DFT results

crystal, symmetry, theory, bulk modulus [GPa]
LiB13C2, Imma, r2SCAN, 207
Y2MnCoSi2, P-4m2, r2SCAN, 89
CaAl4Te7, Pmn21, r2SCAN+rVV10, 19
YbNiIn2, Cmcm, r2SCAN, 74